Within ωB97M-V/SMD//B3LYP-D4, the first transition state in the aqueous cleavage of the In-O bond of In(OH)2(H2O)-OSi(OH)3 (a cluster model of a silicate of In) by HF with H3O⁺ (3 further explicit waters, etchant at 1 mol/L, its parts already together, a path on which the metal first binds the new group; at this point: In-F forms) is found to have a In-O Wiberg bond order (bond to the leaving group) of 0.52, an intrinsic atomic orbital charge on the central In of 1.62 e, an intrinsic atomic orbital charge on the leaving O of -1.06 e and a In-F Wiberg bond order (forming bond) of 0.14.
The band of the O-H stretch of weakly hydrogen-bonded OH bonded to Si (the lower in wavenumber of 2 such; 3 modes per cell) at the reacting site before the step O-SiMe3* + WF6 → O-WF5* + SiMe3F (earlier: SiMe3(NMe2) binds at O-H and loses NMe2 as HNMe2) on (101) surface of α-cristobalite SiO$_2$ with 4.9 Q³ silanols/nm² (supercell cross-section 1.6 nm²) was studied in rev-vdW-DF2, where its mean length of the stretching bonds equals 0.981 Å.
An O atom (bonded to 2 In and 1 Ga; 3.52 Å from the defect) at interstitial H (charge -1; as a hydroxyl; nearest metals In at 2.5 Å, In at 2.7 Å, In at 2.8 Å, Ga at 2.8 Å and Ga at 2.9 Å) in amorphous InGaZnO_x (In/Ga/Zn molar ratio 10/1/1) was studied in HSE06 on r2SCAN geometries (remark: such values missed their lab check; a learned potential made the glass; it may ionize in a larger cell; metals trap two of the electrons, and in HSE06 such forms are almost never as stable as charge +1), where its quadrupole coupling C_Q of ¹⁷O equals 5.19 MHz.
Within TASK on r2SCAN+rVV10 geometries, the short-circuited Ir/o-Hf$_{0.5}$Zr$_{0.5}$O$_2$/Ir heterostructure (polar Pca2_1 phase, all layers (111)-oriented) (t$_{FE}$ = 10 cation layers, ordered alloy, Ir (FCC) strained to match the FE, single domain, abrupt metal/FE interfaces, P = 0 for cubic fluorite) (remark: the same calculation in r2SCAN+rVV10 missed its lab check; includes any change in the interface's bonding) is found to have a change in the electron barrier on polarization switching (pointing away from the electrode minus toward it) of -0.15 eV.
Ru on Zn's site in wurtzite ZnO (P63mc) (net spin 0 μB at charge +2 and 1 μB at charge +1, in a metastable form at charge +1) was studied in HISS (remark: a lower electronic state was found; such values missed their lab check), where its relaxation energy (charge +2, from the geometry of charge +1) equals 1.26 eV, its Huang Rhys factor (charge +2, from the geometry of charge +1) equals 29, its effective phonon energy (charge +2, along the +2/+1 configuration coordinate) equals 41 meV, its relaxation energy (charge +1, from the geometry of charge +2) equals 1.33 eV, its Huang Rhys factor (charge +1, from the geometry of charge +2) equals 32 and its effective phonon energy (charge +1, along the +2/+1 configuration coordinate) equals 39 meV.
The ligand transfer Cl* + H(Me2amd) → Me2amd* + HCl (Me2amd = N,N'-dimethylacetamidinate), which hands Me2amd to a top Hf atom (originally bonded to 4 O and 3 Cl) on chlorinated monoclinic HfO2(-111), with 9.2 Cl per nm² (1.31 nm² cell) was studied in RPBE//r2SCAN+rVV10 (remark: not checked against measurements; a far lower form of the product probably exists; a surface atom is also pulled from its site; includes the strain of a crowded layer; the product has a lower form), where its reaction energy (from the separated reactants to the separated products) equals 1.61 eV.
Within HSE06 ΔSCF on r2SCAN geometries, an O atom (neighbours Ga at 1.87 Å (which has 4 O), Ga at 1.89 Å (4 O), Ga at 1.91 Å (3 O); 2.98 Å from the defect) at an O vacancy (charge 0; the missing O was bonded to 1 Ga and 2 Zn; nearest metals Ga at 1.4 Å, Zn at 1.5 Å, Zn at 1.8 Å, Ga at 3.3 Å and Ga at 3.4 Å) in amorphous GaZnO_x (Ga/Zn = 1/1) (remark: not checked against measurements; a learned potential made the glass) is found to have a core-level O 1s binding-energy shift (relative to its element's mean in the defect-free film) of 0.49 eV.
A Zn atom (bonded to 4 O; 2.13 Å from the defect) at an O vacancy holding one H (charge +1; as H on metal; the missing O was bonded to 1 In, 2 Ga and 1 Zn; nearest metals Ga at 2.0 Å, Zn at 2.1 Å, In at 2.3 Å, Ga at 2.4 Å and Ga at 3.4 Å) in amorphous InGaZnO_x (In/Ga/Zn molar ratio 2/3/1) was studied in r2SCAN (remark: such values missed their lab check; a learned potential made the glass; includes a lasting rearrangement of the glass), where its quadrupole coupling C_Q of ⁶⁷Zn equals 21.4 MHz and its field-gradient asymmetry η equals 0.63.